First-principles data

We ran the study of adsorption in HSE06 (starting from r²SCAN's structures) on the (114) surface of CuGa3As2Te2 [P-4m2] and found that its adsorption energy E_ads of O at the HSE06 level is 1.15 eV, its adsorption energy E_ads of S at the HSE06 level is 0.25 eV and its HSE06 adsorption energy difference ΔE_O* − ΔE_S* is 0.901 eV.

We ran the study of adsorption in HSE06 (starting from r²SCAN's structures) on the (110) face of WMoSi4 [P4/mmm, tetragonal] and found that its adsorption energy E_ads of O at the HSE06 level is -0.973 eV.